Computed values

With HISS, we obtain for a Si dangling bond (backed by three Si) near the interface of HfSiO4 on Si(001) (0.6 Å into the Si from interface 1, the upper (001) face of Si against HfSiO4, total charge 0, reaction: Si• + HCl → Si-Cl + H) (remark: one path at one site in one model; not checked against measurements) a reaction energy from separated reactants to separated products of 1.08 eV. Calculations on *CH₂CCH → *CHCCH + *H over Rh(100) with RPBE//rev-vdW-DF2 yield an activation barrier from the adsorbed reactant of 0.93 eV. Calculations on polar orthorhombic (Pca21) Hf0.5Zr0.5O2 with Sn on 6.25% of the cation sites ((111) film at +2% biaxial strain, one quasi-random Hf15Zr15Sn2O64 cell, single domain, axis 1 the long one and 3 along the polarization as counted from fluorite) with LDA (remark: not checked against measurements) yield an elastic constant C44 of 85 GPa, an elastic constant C55 of 71 GPa and an elastic constant C66 of 117 GPa. Calculations on the gas-phase ion-pair formation e⁻ + LaCl2(NEt2) → LaCl(NEt2)⁺ (rearranged) + Cl⁻ + e⁻ with ωB97M-V//ωB97X-D3(BJ) (remark: not checked against measurements) yield a thermochemical threshold energy at 0 K of 6.77 eV. Calculations on Cu-for-Si substitution at the (114)[1-10] symmetric tilt grain boundary in MoSi₂ with the C11b structure (lowest-energy site, one solute atom per 0.81 nm²) with r2SCAN yield a shortest Cu-Si distance from the solute of 2.21 Å, a shortest Cu-Mo distance from the solute of 2.60 Å, a Bader charge of the Cu solute of -0.45 e and a Voronoi volume of the Cu solute of 12.9 Å³. Calculations on the reaction of adsorbed Si₂H₆ with adsorbed chlorine to form adsorbed SiH₃SiH₂ and adsorbed HCl on Ni/Si-terminated NiSi(111) carrying 6.9 preadsorbed Cl atoms per nm² (surface cell area 1.16 nm²) with RPBE//rev-vdW-DF2 (remark: the layer rearranges into a higher form than its reference, and a lower one may exist; the surface itself rearranges) yield an activation barrier from the separately adsorbed reactants of 1.38 eV. Calculations on Zn on Si's site near the interface of pseudomorphic Si0.75Ge0.25 on Si(001) (d = 2.0 Å into Si from interface 1, 4 bonded Si neighbours) with HSE06 (remark: one site in one model; this method missed its lab check) yield a transition level above valence band of Si (-1/-2) of 0.67 eV and a transition level below conduction band of Si (-1/-2) of 0.46 eV. With r²SCAN+rVV10, we obtain for the band of the C-H stretch of CH3 bonded to N (one mode per cell) at the reacting site before the step N-Hf(NH2)(NEtMe)2* + NH3 → N-Hf(NH2)2(NEtMe)* + HNEtMe (earlier: Hf(NEtMe)4 binds at N-H and loses NEtMe as HNEtMe, then NH3 replaces the grafted group's NEtMe with NH2, releasing HNEtMe) on (0001)-oriented β-Si₃N₄ with 6.0 NH₂ and 6.0 NH surface species per nm² (cell area 1.5 nm²) (remark: not checked against measurements) an infrared intensity (per cell, field normal to the surface) of 1.7 km/mol. Calculations on dissolved Os in TaN (space group P-6m2) (Δμi ≤ 0 and vacancy E_f ≥ 0 as the only bounds on the rich limits, no limits from other compounds) with PBEsol on r²SCAN geometries (remark: the same calculation in r2SCAN missed its lab check; may not be converged with the cell's size; this route is in doubt) yield an equilibrium activation energy of diffusion by N vacancies, from its most stable site (Ta-rich) of 8.49 eV and an equilibrium activation energy of diffusion by N vacancies, from its most stable site (N-rich) of 16.49 eV. With LDA on PBEsol geometries, we obtain for amorphous-phase Ti₅₄Al₃₆O₁₀ (quenched from the melt) (remark: a learned potential made the glass) a density of states at the Fermi level of 0.87 states/(eV atom). With HSE06, we obtain for interstitial O near the interface of amorphous SiO2 on amorphous InGaZnO4 (model 2) (4.0 Å into the amorphous InGaZnO4 from interface 2, bonded to 2 In + 1 Zn at charge +2, bonded to 2 In + 1 Zn at charge -2) (remark: one site in one model; the defect moves or rebonds away from this site; this method missed its lab check) an effective correlation energy U (charge +1) of 0.76 eV. With r²SCAN+rVV10, we obtain for SiH2(NHtBu)2 adsorbed on hydroxylated rutile SnO2(110), with 4.7 terminal OH and 4.7 bridging OH per nm² (coverage 0.58 per nm², reacted: its Si on 1 O, rearranged, and in the adsorbate 1 Si-H bond opened and 1 N-H bond formed, and in the surface 1 O-H bond opened and 1 O-H bond formed) (remark: not checked against measurements; electrons probably enter the slab's conduction band, so it's sensitive to the cell and method; depends on the slab's thickness; other products may be lower) a reactive adsorption energy from the gas (negative if exothermic) of -2.09 eV.